Calculated properties

[SevenNet-0 (machine-learned potential)] Mg2CuF8 (C2/m, no. 12): bulk modulus B = 53 GPa